r2SCAN+U predicts that barium iron molybdate (Ba2FeMoO6) (Immm) has a mean Ba Bader volume of 21.2 Å3, a mean Fe Bader volume of 9.1 Å3, a mean Mo Bader volume of 8.3 Å3 and a mean O Bader volume of 12.5 Å3.

DFT (r2SCAN) predicts that the yttrium iridium selenide Y2IrSe (R-3m) has a mean Y Bader volume of 15.4 Å3, a mean Ir Bader volume of 32.9 Å3 and a mean Se Bader volume of 32.6 Å3.

DFT (r2SCAN) predicts that Ti12CoGa3 (Pmm2) has a mean Ti Bader volume of 13.7 Å3, a mean Co Bader volume of 21.6 Å3 and a mean Ga Bader volume of 23.0 Å3.

DFT (r2SCAN) gives intermetallic La3Mg3IrPt2 (P-62m) a mean La Bader volume of 23.1 Å3, a mean Mg Bader volume of 7.9 Å3, a mean Ir Bader volume of 44.5 Å3 and a mean Pt Bader volume of 36.1 Å3.